| crystal | system | theory | remark | result |
|---|---|---|---|---|
| adsorbed CH3 layer on ZrAl3(110) (D0₂₃ structure, Al-terminated) | A = 1.47 nm² | RPBE//rev-vdW-DF2 | not checked against measurements | E_ads per adsorbate at 0.7 nm⁻² (average, negative = bound) -1.84 eV; E_ads per adsorbate at 2.7 nm⁻² (average, negative = bound) -1.82 eV; E_ads per adsorbate at 4.1 nm⁻² (average, negative = bound) -1.75 eV; E_ads per adsorbate at 8.2 nm⁻² (average, negative = bound) -1.45 eV; E_ads per adsorbate at 9.5 nm⁻² (average, negative = bound) -1.32 eV |
| θ-CuAl2(101) (Al/Cu termination) with a CO adlayer | A = 1.41 nm² | r²SCAN+rVV10//rev-vdW-DF2 | not checked against measurements; at best metastable in rev-vdW-DF2; a forced packing, past saturation | E_ads per adsorbate at 15.6 nm⁻² (average, negative = bound) -0.59 eV |
| adlayer of cod on Al/Cu-terminated η2-CuAl(001) (axes b < c < a) | 1.23 nm² cell, cod: 1,5-cyclooctadiene | optB88-vdW//rev-vdW-DF2 | not checked against measurements; a forced packing, past saturation | E_ads per adsorbate at 4.1 nm⁻² (average, negative = bound) -0.46 eV |
| adsorbate layer of AlF on NiAl(100) with Al termination | A = 1.0 nm² | optB88-vdW//rev-vdW-DF2 | not checked against measurements; lies above a mixture of thinner and denser layers in rev-vdW-DF2 | E_ads per adsorbate at 6.0 nm⁻² (average, negative = bound) -2.13 eV |
| adsorbed NO on the Si/Ti-terminated (0001) surface of Ti5Si3 | A = 1.44 nm² | RPBE//rev-vdW-DF2 | not checked against measurements; the program warned about an electronic state | E_ads per adsorbate at 0.7 nm⁻² (average, negative = bound) -3.68 eV; E_ads per adsorbate at 1.4 nm⁻² (average, negative = bound) -3.69 eV; E_ads per adsorbate at 4.2 nm⁻² (average, negative = bound) -2.70 eV; E_ads per adsorbate at 5.6 nm⁻² (average, negative = bound) -2.42 eV; E_ads per adsorbate at 6.9 nm⁻² (average, negative = bound) -2.19 eV |